Calculated properties

non-crystalline SiO2 bearing 4.1 surface OH groups per nm², reaction O-H* + O-Si(OH)3* → (O)2Si(OH)2* + H2O (condensation; following O-H* + SiCl4 → O-SiCl3* + HCl and then O-SiCl3* + H2O → O-SiCl2(OH)* + HCl and then O-SiCl2(OH)* + H2O → O-SiCl(OH)2* + HCl and then O-SiCl(OH)2* + H2O → O-Si(OH)3* + HCl; the grafted Si is bonded to one O of the surface), periodic cell with a 1.45 nm² cross section by r2SCAN+rVV10 (remark: one patch of a glass that a learned potential made) → calculated gap between the highest occupied and lowest unoccupied levels of the unreacted thin slab (surface states included) 6.39 eV, calculated band gap of the thin slab after the reaction step (surface states included, any gas-phase product removed) 6.21 eV
Si0.5Ge0.5(100)-(2×1), with one H on each dimer atom, etch step (*Ge)(*Si)(*SiH)GeH + H(g) → (*Ge)(*Si)GeH2 + *SiH• (H• breaking the Ge-Si dimer bond, from the Ge side), at a site with one Ge that starts bonded to H at 1.54, Si at 2.40, Si at 2.46 and Ge at 2.44 Å, whose 2.46 Å bond breaks, 1.22 nm² cell by HSE06-D3(BJ)//r2SCAN+rVV10 (remark: its k-points omit Γ, so the gap may be too wide; one random arrangement of the alloy) → calculated gap between the highest occupied and lowest unoccupied levels of the thin slab before reaction, including surface states 2.07 eV, E_HOMO − E_vac of the slab before reaction -5.26 eV, E_LUMO − E_vac of the slab before reaction -3.19 eV, calculated E_gap (thin slab, incl. surface states, products adsorbed) 1.59 eV
Ge(110) surface with each topmost Ge atom bonded to one H atom, etch step (*Ge)(*GeH)2Ge(OH) + H2O(g) + H2O(g) → (*GeH)2Ge(OH)2 + *GeH + H2O(g) (H2O breaking the Ge-Ge back bond, with a second H2O as the proton's relay), periodic slab with a lateral area of 1.36 nm² by r2SCAN+rVV10 (remark: its k-points omit Γ, so the gap may be too wide) → calculated gap between the highest occupied and lowest unoccupied levels of the thin slab before reaction, including surface states 2.12 eV, calculated band gap Eg of the thin slab after reaction (surface states included, any gas-phase product removed) 2.14 eV
otherwise Cl-covered Si(001)-2×1, reaction Si3H8(g) → Si3H7* + H* (dissociative adsorption) at the two atoms of one dimer (bare Si and bare Si), 2.36 nm² cell by HSE06-D3(BJ)//r2SCAN+rVV10 (remark: its k-points omit Γ, so the gap may be too wide) → calculated gap between the highest occupied and lowest unoccupied levels of the unreacted thin slab (surface states included) 1.56 eV, E_HOMO − E_vac of the slab before the reaction step -6.31 eV, vacuum-referenced LUMO level of the slab prior to the reaction -4.75 eV, calculated transition-state bandgap of the thin slab with surface states included 1.80 eV, calculated energy gap of the thin slab including surface states with the products bound to the surface 2.30 eV
aminated monoclinic HfO2(001), with 3.8 bridging NH2 and 3.8 bridging OH per nm², reaction N-H* + ZnEt2 → N-ZnEt* + C2H6 (first ligand exchange), periodic cell with a 1.06 nm² cross section by HSE06-D3(BJ)//r2SCAN+rVV10 → calculated gap between the highest occupied and lowest unoccupied levels of the unreacted thin slab (surface states included) 5.33 eV, E_HOMO − E_vac of the slab before the reaction step -6.71 eV, vacuum-referenced LUMO level of the slab prior to the reaction -1.38 eV, calculated transition-state bandgap of the thin slab with surface states included 4.29 eV, calculated band gap of the thin slab after the reaction step (surface states included, any gas-phase product removed) 4.86 eV, E_HOMO − E_vac of the slab after the reaction step with any gaseous product removed -6.52 eV
amorphous Si3N4 with 4.3 × 10¹⁴ F/cm² and 4.3 × 10¹⁴ NH/cm², etch step (*N)2(*NH)SiF + CHF3(g) → (*N)2SiF2 + *NH(CHF2) (CHF3 breaking the Si-N back bond (to *NH)), central Si with r(Si–F) = 1.59 Å and r(Si–N) = 1.69, 1.80, 1.84 Å before reaction, scissile bond 1.69 Å, A_cell = 1.16 nm² by HSE06-D3(BJ)//r2SCAN+rVV10 (remark: one patch of a glass that a learned potential made; one site of one small amorphous model; the surface is metastable, as it has a lower form) → calculated gap between the highest occupied and lowest unoccupied levels of the thin slab before reaction, including surface states 4.97 eV, E_HOMO − E_vac of the slab before reaction -6.93 eV, E_LUMO − E_vac of the slab before reaction -1.96 eV